| Crystal | Space group | Functional | Spin polarization of the current (negative for minority spin) [%] | Lowest plasma frequency ω_p along any direction [eV] | Maximum plasma frequency over all directions [eV] | ρλ figure of merit [10⁻¹⁶ Ω m²] | ρ_0λ along the optimal transport axis [10⁻¹⁶ Ω m²] | Worst-axis ρλ product [10⁻¹⁶ Ω m²] |
|---|---|---|---|---|---|---|---|---|
| MnP-type iridium monosilicide | Pnma, No. 62 | r2SCAN | 0.00 | 1.84 | 5.66 | 17.1 | 8.2 | 67.6 |
| TiW8 | R-3 | r2SCAN | 0.00 | 5.98 | 6.05 | 10.7 | 10.5 | 11.1 |
| GaCo3Fe2 | P-3m1, No. 164 | r2SCAN | 99 | 4.52 | 5.68 | 15.4 | 13.8 | 20.4 |
| AuBe5-type Cu5Lu | - | r2SCAN | 0.00 | 4.10 | 4.10 | 13.2 | 13.2 | 13.2 |
| Co2MnSn | Fm-3m | r2SCAN | 86 | 5.20 | 5.20 | 11.8 | 11.8 | 11.8 |
| Al6Cu3Fe | P3m1, No. 156 | r2SCAN | 0.00 | 1.83 | 4.09 | 22.9 | 17.3 | 66.7 |
| Ni15Co2Tb2 | R-3m, No. 166 | r2SCAN | 61 | 3.07 | 3.09 | 15.8 | 15.4 | 15.9 |
| AlMnFe2 | I4/mmm, No. 139 | r2SCAN | 0.00 | 1.63 | 2.62 | 18.6 | 14.5 | 42.2 |